With r2SCAN, we obtain for Sc$_4$GeSe$_3$ (C2/m) a formation energy of -1.7 eV per atom.